Calculated properties

amorphous Ga-Zn-O with Ga:Zn = 1:2, O atom (bonded to 1 Ga and 2 Zn; 3.56 Å from the defect) at interstitial H (charge -1; as H on metal; nearest metals Zn at 1.7 Å, Ga at 1.7 Å, Ga at 2.7 Å, Zn at 2.8 Å and Zn at 3.1 Å)
functional: r2SCAN
remark: not checked against measurements; a learned potential made the glass; usually not the lowest form at this charge; without the cell's charged background, about 0.2 eV higher per unit of positive charge; with the core hole its sign may differ
initial-state O 1s binding-energy shift (relative to its element's mean in the defect-free film): -0.24 eV
initial-state O 1s binding-energy shift (relative to the same atom without the defect): 0.07 eV

the reaction HCOOH* → HCOO* + H* on Ir(111) precovered with 1.9 acac per nm², 1.61 nm² cell, acac: acetylacetonate
functional: harmonic transition-state theory on RPBE//rev-vdW-DF2
log10 of the forward rate constant in s⁻¹ (200 °C): 12.0
log10 of the forward rate constant in s⁻¹ (300 °C): 12.2
log10 of the forward rate constant in s⁻¹ (400 °C): 12.3
log10 of the backward rate constant in s⁻¹ (300 °C, per site at unit coverages): 8.5

the gas-phase ligand exchange TaHI4 + BH3 → TaH2I3 + BH2I
functional: collision-limit rate theory on ωB97M-V//ωB97X-D3(BJ)
remark: not checked against measurements; no saddle was found, and the real rate may be far lower; the pair may be trapped as a complex
log10 of an upper bound on the rate constant in cm³ molecule⁻¹ s⁻¹ (100 °C, high-pressure limit): -16.1
log10 of an upper bound on the rate constant in cm³ molecule⁻¹ s⁻¹ (200 °C, high-pressure limit): -14.3
log10 of an upper bound on the rate constant in cm³ molecule⁻¹ s⁻¹ (300 °C, high-pressure limit): -13.2
log10 of an upper bound on the rate constant in cm³ molecule⁻¹ s⁻¹ (400 °C, high-pressure limit): -12.3

free-standing (100) slab of polar orthorhombic (Pca21) ZrO₂ with 6 cation layers, polar axis along c, 1×2 supercell, clean surfaces, 1 Ca substituting for Zr in the outermost cation layer, 1 O vacancy, both per 51 Å² supercell
functional: LDA on r2SCAN+rVV10 geometries
remark: not checked against measurements; the doped film is only metastable
solution energy (taking up rock-salt CaO and giving off monoclinic ZrO2): -0.457 eV per Ca
change on doping in the vacuum-level step (face near the dopants minus far face): -0.67 eV

germanium replacing one silicon atom in the outermost layer of the (0001) surface of Ti₅Si₃ terminated by silicon and titanium
functional: RPBE on rescaled rev-vdW-DF2 geometries
remark: the same calculation in rev-vdW-DF2 missed its lab check on pure metals
substitution energy (Ge taken from solid Ge, Si returned to solid Si): -0.15 eV

aqueous-phase [Mn(H₂PO₄)(OH)(H₂O)₄]+, octahedral, quintet, ligand bound by 1 phosphoryl O, protonated at phosphoryl O ×2; ligand, in any protonation state: phosphate
functional: B3LYP-D4/C-PCM with no outer waters
O-H bond length of the most positive H: 0.972 Å
zero-point energy: 396.9 kJ/mol
coordination number of Mn: 6

gaseous AlCl2(dmp), name: dichloro(3-dimethylaminopropyl)aluminium
functional: G0W0@ωB97X-D3(BJ)//ωB97X-D3(BJ)
remark: not checked against measurements
binding energy of occupied level 8 (counted from the highest, with levels of like energy grouped): 12.6 eV
binding energy of occupied level 9 (counted from the highest, with levels of like energy grouped): 13.5 eV
binding energy of occupied level 10 (counted from the highest, with levels of like energy grouped): 13.8 eV
binding energy of occupied level 11 (counted from the highest, with levels of like energy grouped): 14.1 eV
binding energy of occupied level 12 (counted from the highest, with levels of like energy grouped): 14.3 eV
binding energy of occupied level 13 (counted from the highest, with levels of like energy grouped): 15.1 eV

MgZnO₂ (Pmc2₁) with 6.25% Zr substitution for Zn (1.3×10²¹ cm⁻³), chemically ordered alloy, periodic neutral impurities, r2SCAN lattice of the undoped host, spin-orbit coupling neglected
functional: HSE06 on r2SCAN geometries
remark: not checked against measurements
shift of the valence band edge on doping (aligned at the host's cores): -0.073 eV
spectral weight kept by the valence band edge: 83 %
share of the valence band edge on Zr: 0.1 %

niobium nitride (NbN) in P6̄m2, Li-on-Nb substitution (LiNb)
functional: r2SCAN
remark: not checked against measurements
solution energy (against bulk Li and bulk Nb): 2.30 eV

an O vacancy near the interface of amorphous Al2O3 on ZnO(11-20), 5.3 Å into the amorphous Al2O3 from interface 1, at a site bonded to 3 Al, Fermi level at the VBM of ZnO, against O2 molecules
functional: HSE06
remark: one site in one model; includes a wider rearrangement of the stack; not converged with the cell's size; a lower structure may be missing; not checked against measurements
formation energy (charge +2): -1.02 eV

all-amorphous SiO₂-on-InGaZnO₄ stack, In atom (bonded to 4 O at 1.99 to 2.42 Å and 1 N at 2.17 Å; bonded to the added N; 0.5 Å into the amorphous SiO2 from the interface) at an O vacancy with added N (charge -1; at the interface) in a stack
functional: PBEsol ΔSCF on HSE06 geometries
remark: atoms' shifts narrowly missed their lab check; one small model of the interface; includes a wider rearrangement of the stack
core-level In 3d binding-energy shift (relative to the same atom without the defect): -0.03 eV
initial-state part of the In 3d shift (relative to the same atom without the defect): 0.06 eV
final-state (screening) part of the In 3d shift (relative to the same atom without the defect): -0.09 eV

AlH(CH₃)₂(ads) on RuAl(110) with Al/Ru termination
functional: optB88-vdW//rev-vdW-DF2
remark: the same calculation in rev-vdW-DF2 missed its lab check on binding energies; some starts fell apart, so it may be short-lived
harmonic free energy of adsorption at 10 Pa (200 °C): -1.33 eV
harmonic free energy of adsorption at 10 Pa (300 °C): -1.06 eV
harmonic free energy of adsorption at 10 Pa (400 °C): -0.79 eV

Si dangling-bond defect (nearest neighbors: two O, one Si) near the Si₀.₇₅Ge₀.₂₅(110)/SiO₂ interface with the Si₀.₇₅Ge₀.₂₅ epitaxially strained to Si, 1.4 Å into the amorphous SiO2 from interface 1, total charge 0, reaction: Si-F + H2O → Si-OH + HF
functional: r2SCAN + harmonic transition-state theory
remark: one path at one site in one model; an end point may not be fully relaxed; more than one step, with one saddle converged; only H's modes are counted, with one too many at the saddle; no tunnelling; not checked against measurements
kinetic isotope effect on the reverse rate, hydrogen over deuterium (at 125 °C): 1.8
kinetic isotope effect on the reverse rate, hydrogen over deuterium (at 400 °C): 1.4

low-density a-InGaZnO₄ (ρ = 5.53 g/cm³), random O atom, pristine
functional: LAK with a full core hole on r2SCAN geometries
remark: such values missed their lab check; a learned potential made the glass
onset of the O K-edge absorption (where the cross-section reaches 0.25 Mb, with 1 eV broadening, calibrated to ZnO's measured peak, mean over the 4 sites where it's bonded to 1 Ga and 3 Zn): 531.98 eV
onset of the O K-edge absorption (where the cross-section reaches 0.25 Mb, with 1 eV broadening, calibrated to ZnO's measured peak, mean over the 5 sites where it's bonded to 2 In, 1 Ga and 1 Zn): 532.00 eV
onset of the O K-edge absorption (where the cross-section reaches 0.25 Mb, with 1 eV broadening, calibrated to ZnO's measured peak, mean over the 5 sites where it's bonded to 2 In and 2 Zn): 531.63 eV
onset of the O K-edge absorption (where the cross-section reaches 0.25 Mb, with 1 eV broadening, calibrated to ZnO's measured peak, mean over the 4 sites where it's bonded to 4 In): 531.66 eV
onset of the O K-edge absorption (where the cross-section reaches 0.25 Mb, with 1 eV broadening, calibrated to ZnO's measured peak, mean over the 6 sites where it's bonded to 1 In and 2 Ga): 532.37 eV

an adlayer of SiCl on Rh(100), 1.16 nm² cell
functional: optB88-vdW//rev-vdW-DF2
mean formation energy per adsorbate (0.9 per nm², against SiH4(g), HCl(g) and H2(g)): -3.47 eV
mean formation energy per adsorbate (6.9 per nm², against SiH4(g), HCl(g) and H2(g)): -3.63 eV
mean formation energy per adsorbate (7.7 per nm², against SiH4(g), HCl(g) and H2(g)): -3.46 eV
mean formation energy per adsorbate (8.6 per nm², against SiH4(g), HCl(g) and H2(g)): -3.31 eV
mean formation energy per adsorbate (10.3 per nm², against SiH4(g), HCl(g) and H2(g)): -2.99 eV

bare tetragonal SrTiO3(001), SrO-ended, ordered monolayer of the carboxylic acid C7H6O2 (R-COOH → RCOO* + H*, R = phenyl, H* on a surface anion), 2.2 molecules/nm², 2 per cell
functional: optB88-vdW on rev-vdW-DF2 geometries
remark: this kind of calculation missed its lab check; such changes were mostly too negative
change in work function on coating (the step in the vacuum level, with no band bending): 1.72 eV

the reaction Ni(CH2CHCH2)2* → Ni(CH2CHCH2)* + CH2CHCH2* on Si-terminated NiSi2(111) precovered with 2.6 N(CH3)2 per nm², 1.15 nm² cell
functional: RPBE//rev-vdW-DF2
energy of the transition state relative to the gas-phase reactant: 0.39 eV
energy of the transition state less that on the clean surface, both relative to the gas: 1.84 eV

reactant complex of the gas-phase ligand exchange MoO2(acac)2 + Al(CH3)2Cl → MoO2(acac)Cl + Al(acac)(CH3)2, singlet; acac: acetylacetonate
functional: ωB97X-V
O-Al distance (additional bond between the two reactants): 1.92 Å
O-Al Mayer bond order (additional bond between the two reactants): 0.51
total Hirshfeld charge on the first reactant's atoms: 0.34 e

amorphous oxide with a metal composition of In:Ga:Zn = 2:3:1, Zn atom (neighbours O at 1.94, 1.95, 2.05 and 2.39 Å; H at 1.67 Å; nearest metal Zn at 2.93 Å; 1.67 Å from the defect) at interstitial H (charge -1; as H on metal; nearest metals Zn at 1.7 Å, Ga at 2.0 Å, In at 2.2 Å, In at 2.3 Å and Zn at 2.9 Å)
functional: r2SCAN
remark: such values missed their lab check; a learned potential made the glass; usually not the lowest form at this charge; the sign means little, as η is near 1
quadrupole coupling C_Q of ⁶⁷Zn: 14.7 MHz
field-gradient asymmetry η: 0.92

hydroxylated rutile SnO2(110), with 4.7 terminal OH and 4.7 bridging OH per nm², after replacing 4.7 OH per nm² by Br, removal of one surface atom as SnBr4(g), 1.29 nm² cell
functional: RPBE//r2SCAN+rVV10
remark: not checked against measurements; an upper bound; sensitive to the slab's thickness
removal energy (at the easiest site found, with any ligands taken from the surface): 1.61 eV

ordered In₀.₇₅Al₀.₂₅As in P4̄3m, Be-on-In substitution (BeIn), chemically ordered alloy
functional: r2SCAN+rVV10
Bader charge of the Be atom (defect charge -1): 1.58 e

SiH₂Cl₂(ads) → SiHCl₂(ads) + H(ads) on C54 TiSi₂(111) (Si termination, CH₃CH(CH₃)O precoverage 4.4 nm⁻²), 1.36 nm² of surface per periodic cell
functional: harmonic transition-state theory on RPBE//rev-vdW-DF2
remark: the surface itself rearranges; the layer rearranges into a lower form than its reference; an adsorbed state may be short-lived; the layer has a lower arrangement that the search missed; counts from the reactant's rearranged layer; the top may be too high, as its layer is in a higher form than the reactant's; the search may have missed a lower arrangement of the layer; getting through the layer probably has a higher barrier; the reactant is unbound in this method, so this means little
log10 of the forward rate constant in s⁻¹ (200 °C): -11.5
log10 of the forward rate constant in s⁻¹ (300 °C): -7.6
log10 of the forward rate constant in s⁻¹ (400 °C): -4.8

the second intermediate in the aqueous cleavage of the Si-N bond of Si(CH3)2(NH2)-NHSiH3 (a cluster model of SiCN) by H3PO4 with H3O⁺, 3 further explicit waters, etchant at 1 mol/L, its parts already together, associative path; at this point: adduct
functional: B3LYP-D4/C-PCM
Si-N distance (bond to the leaving group): 2.043 Å
Si-O distance (new bond): 1.706 Å
angle between the new bond and the bond to the leaving group: 85 degrees

hydroxylated monoclinic HfO2(-111), with 2.3 terminal OH, 2.3 bridging OH and 2.3 H2O per nm², N atom (in C4H12NSi; bonded to 2 C and Si, and to Hf of the surface) of the adsorbed product of the step O-H* + SiH2(NEt2)2 → O-SiH2(NEt2)* + HNEt2, coverage 0.76 per nm²
functional: r2SCAN ΔSCF on r2SCAN+rVV10 geometries
remark: its lab check passed, but had no case like this; the product may have lower forms
core-level N 1s binding energy (from the vacuum level of the adsorbate-free surface, calibrated to one measured line): 403.52 eV

cubic indium oxide, Al–Mg defect pair (AlIn–MgIn), charge 0, spin 1/2, on the In site with 6 O at a mean 2.18 Å and the In site with 6 O at a mean 2.19 Å, about C1 symmetry, nucleus: Al with 6 O at 1.92 to 2.02 Å, part of the defect, 1.97 Å from the atom with the most spin
functional: DD-PBE0 on HSE06 geometries
remark: a lower, rearranged state exists
quadrupole coupling eQVzz/h of ²⁷Al: 4.51 MHz
net spin on the atom (in its Voronoi cell): -0.009 electrons

wet-etch step in which water, helped by NH₃, breaks the Si-Si bond of Si(OH)₂-Si on an edge of a ten-atom silicon cluster terminated by H (cluster model of the (100) Si face), 3 extra explicit H2O, [etchant] = 1 M, associative pathway
functional: LC-ωPBE-D3(BJ)/SMD//B3LYP-D4
remark: this method missed its lab check
Gibbs energy barrier at 25 °C (largest rise from the reactants or any minimum reached first): 49.8 kJ/mol
log10 of the Eyring rate per bond in s⁻¹ (25 °C, 1 mol/L of etchant): 4.1

adsorbate-free (0001) surface of alpha-phase Al₂O₃, etch step CF3I(g) → CF3 (on 1 O) + I (on 1 Al), with the surface's O-Al and O-Al formed (CF3I breaking its C-I bond), computational cell spanning 1.37 nm² in the surface plane
functional: transition-state theory on r2SCAN+rVV10
remark: not checked against measurements; the saddle may be that of another motion
log10 of the rate of crossing the barrier in s⁻¹ (from the gas at 1 Torr, per free site, 25 °C): -21.9
log10 of the rate of crossing the barrier in s⁻¹ (from the gas at 1 Torr, per free site, 250 °C): -11.8
log10 of the rate of crossing the barrier in s⁻¹ (from the gas at 1 Torr, per free site, 600 °C): -6.3
log10 of the rate constant of crossing the barrier in s⁻¹ (from the adsorbed state, 25 °C): -20.6
log10 of the rate constant of crossing the barrier in s⁻¹ (from the adsorbed state, 250 °C): -6.3
log10 of the rate constant of crossing the barrier in s⁻¹ (from the adsorbed state, 600 °C): 1.3

SiH₂Cl₂(ads) → SiH₂Cl(ads) + Cl(ads) on CoSi₂(111) (Si termination, Co precoverage 5.4 nm⁻²), 1.12 nm² of surface per periodic cell
functional: optB88-vdW//rev-vdW-DF2
remark: the same calculation in rev-vdW-DF2 missed its lab check on clean surfaces' barriers; the barrier may be far too high, as the path may not begin at the reactant's lowest pose; the program warned about an electronic state
reverse activation barrier from the separately adsorbed products: 1.96 eV
energy of the transition state relative to the gas-phase reactant: -0.57 eV

bare Mo(110), ordered monolayer of the sulfonic acid C10H5F17O3S (R-SO3H → RSO3* + ½ H2, R = 1H,1H,2H,2H-perfluorodecyl), 2.38 molecules per nm², 1 per cell
functional: r2SCAN+rVV10 on rev-vdW-DF2 geometries
remark: not checked against measurements
reaction energy per molecule (from the uncoated surface and the gas, negative if favourable): -3.44 eV
work function of the uncoated surface: 4.76 eV

bare Al(111), ordered monolayer of the thiol C6H5F9S (R-SH → RS* + ½ H2, R = 1H,1H,2H,2H-perfluorohexyl), 3.63 molecules per nm², 1 per cell
functional: r2SCAN+rVV10 on rev-vdW-DF2 geometries
remark: not checked against measurements
work function of the uncoated surface: 4.17 eV

monoclinic HfO2(010) between TiN(001) electrodes, Hf atom (bonded to 6 O at 2.00 to 2.36 Å and 1 N at 2.64 Å; 2.5 Å from the defect's centre; 2.8 Å into the monoclinic HfO2(010) from the electrode's outer plane) at an O vacancy (4.4 Å into the monoclinic HfO2(010) from the electrode's outer plane) in a stack
functional: LAK ΔSCF on r2SCAN geometries
remark: atoms' shifts narrowly missed their lab check; one small model of the interface; the stack has a lower, rebuilt form; a final state screened by an electron from the metal, up to 1 eV under the poorly screened one; the oxide's binding energies are probably too high
difference of the Hf 4f binding energy from that of gaseous HfF4 (the solid's counted from the Fermi level, and the gas's from the vacuum level): -8.33 eV

amorphous In-Ga-Zn oxide (In:Ga:Zn = 3:1:1), Ga atom (bonded to 4 O at 1.82 to 1.89 Å) (the higher in coupling of 2 such), defect-free, quenched sample 8
functional: r2SCAN
remark: such values missed their lab check; a learned potential made the glass
quadrupole coupling C_Q of ⁷¹Ga: 14.7 MHz
field-gradient asymmetry η: 0.69